Computed values

Formula  Symmetry  Functional  Elastic constant C11 [GPa]  Elastic constant C12 [GPa]  Elastic constant C13 [GPa]  Elastic constant C22 [GPa]  Elastic constant C23 [GPa]  Elastic constant C33 [GPa]
Ca2(SO4)(OH)2  C2/c  r²SCAN  105  42.8  38.3  91.3  36.5  107